Calculated properties

G0W0@ωB97X-D3(BJ)//ωB97X-D3(BJ) run on gaseous Se(OMe), name: methoxoselenium (remark: not checked against measurements) finished: binding energy of occupied level 13, counted from the highest, with levels of like energy grouped = 23.5 eV, binding energy of occupied level 14, counted from the highest, with levels of like energy grouped = 31.9 eV
ωB97M-V//ωB97X-D3(BJ) run on the gas-phase protolysis Co(acac)2 + CH3CH(CH3)OH → Co(CH3CH(CH3)O)(acac) + Hacac, Hacac: acetylacetone (enol), acac: acetylacetonate (remark: this method missed its lab check on transition metals' reaction enthalpies) finished: ΔH_r(T = 298 K) = 118.0 kJ mol⁻¹, molar Gibbs energy change on reaction at 100 °C and a pressure of 1 bar = 106.2 kJ mol⁻¹, molar Gibbs energy change on reaction at 200 °C and a pressure of 1 bar = 103.5 kJ mol⁻¹, molar Gibbs energy change on reaction at 300 °C and a pressure of 1 bar = 100.8 kJ mol⁻¹, molar Gibbs energy change on reaction at 400 °C and a pressure of 1 bar = 98.3 kJ mol⁻¹
PW6B95-D3(BJ)//ωB97X-D3(BJ) run on the gas-phase ligand exchange Cu(P(CH3)3)(acac) + Zn(C2H5)2 → Cu(P(CH3)3)(C2H5) + Zn(C2H5)(acac), acac: acetylacetonate (remark: not checked against measurements; the saddle lies below the separated products; a lower saddle may exist) finished: Δ‡H at 298 K (singlet PES, referenced to separated reactants) = -28.9 kJ mol⁻¹
HSE06-D3(BJ)//r2SCAN+rVV10 run on otherwise uncovered (110) surface of GaSb, reaction In(CH3)2* → InCH3* + CH3* (decomposition of an adsorbed fragment; the group's CH3 moves to a surface Ga atom that is three or more bonds from its site, and its In atom bonds to a surface Ga atom that is bonded to its site) at two bonded surface atoms (Ga-CH3 and Sb-In(CH3)2), 1.58 nm² supercell (remark: r2SCAN+rVV10 missed its lab check on barriers; its electronic state is in doubt; the surface rearranged as it relaxed) finished: ΔE‡ = 1.66 eV, reverse barrier = 1.25 eV
ωB97M-V/C-PCM//B3LYP-D4 run on the aqueous cleavage of the Si-Cl bond of Si(SiH3)3-Cl (a cluster model of silicon after a halogen's etch) by water (helped by F⁻), 3 further explicit waters, etchant at 1 mol/L, direct path with no adduct (remark: this method missed its lab check; another of the molecules may react from a side branch more easily; rough, as its top isn't a saddle) finished: ΔG‡(25 °C, largest rise from reactants or any earlier minimum) = 36.0 kJ mol⁻¹, log10 of the pseudo-first-order Eyring rate constant per bond in s⁻¹ at 25 °C and 1 mol/L etchant = 6.5
HSE06 ΔSCF on r2SCAN geometries run on InGaZnO4 in a low-density amorphous state at 4.75 g/cm³, In atom (with a share of the trapped electrons; neighbours O at 2.11, 2.13 and 2.13 Å; nearest metal Ga at 2.63 Å; 1.46 Å from the defect) at an O vacancy (charge 0; the missing O was bonded to 2 In and 1 Ga; nearest metals In at 1.5 Å, Ga at 1.7 Å, Zn at 2.5 Å, In at 2.7 Å and Ga at 3.0 Å) (remark: not checked against measurements; a learned potential made the glass; includes a lasting rearrangement of the glass) finished: In 3d chemical shift in binding energy, referenced to the average of all In sites in the defect-free film = -0.10 eV
GGA-PBEsol run on HfO2 (orthorhombic, Pca21, polar) with 1.56% of the anions replaced by N and 1.56% by H, zero stress, Hf32O62NH supercell, single domain, axis 1 ∥ long axis, axis 3 ∥ P (fluorite reference) (remark: not checked against measurements) finished: piezoelectric stress constant e33 = -1.16 C/m², piezoelectric stress constant e31 = -1.45 C/m², piezoelectric stress constant e32 = -1.36 C/m², piezoelectric stress constant e15 = -0.22 C/m², piezoelectric stress constant e24 = 0.64 C/m²
DD-r2SCAN run on monoclinic HfO2 in P21/c, N_{O}–N_{O} pair, O sites with 3 Hf ligands, mean bond length 2.08 Å, and 3 Hf ligands, mean bond length 2.08 Å, net spin moment 2 μB when the charge is +2 and 1 μB when it is +1 (remark: the spin is unsure; the host also self-traps holes; such values missed their lab check) finished: E_em^vert (h⁺ capture, initial q = +1) = 1.67 eV, vertical photoionisation energy for hole release from charge state +2 = 4.29 eV
RPBE on r2SCAN geometries run on NbC in Fm-3m, Sn on C's site (remark: not checked against measurements; the ideal crystal is unstable in this method) finished: Sn impurity formation energy, referenced to bulk Sn and diamond = 7.10 eV
ωB97X-D3(BJ) run on the reactant complex of the gas-phase addition MoO2(acac)2 + N2H4 → MoO(NH2NH)(acac)2(OH), singlet; acac: acetylacetonate finished: H-N bond length (bond that breaks during the reaction) = 1.02 Å, Mayer bond order of the reaction's scissile H–N bond = 0.97, Mo–N separation for the bond created by the reaction = 3.93 Å, MBO of the Mo–N bond that forms in the reaction = 0.00, H–O separation for the bond created by the reaction = 2.32 Å, MBO of the H–O bond that forms in the reaction = 0.00
r²SCAN run on InAs in F-43m, under [211] uniaxial tensile stress finished: minimum In–As distance at maximum stress among atoms that are neighbors in the unstrained crystal = 2.64 Å, longest In-As distance at maximum stress among pairs that are neighbours in the undeformed lattice = 3.02 Å
r2SCAN ΔSCF on HSE06 geometries run on Si4O5N2 on Si(001), O atom (bonded to 2 Si at 1.63 to 1.64 Å with an angle of 135°; 2.8 Å from the defect's centre; 4.4 Å into the amorphous Si4O5N2 from the other interface) at an O vacancy (charge 0; 4.2 Å into the amorphous Si4O5N2 from the interface) in a stack (remark: atoms' shifts narrowly missed their lab check; one small model of the interface) finished: O 1s binding energy shift relative to the average inside the defect-free amorphous Si4O5N2 = -0.35 eV